DFT results

PET-OMat-S (machine-learned potential) run on triclinic MnIr2Ni6 (space group P-1) (remark: not the ground state) finished: volume = 11.8 Å³ per atom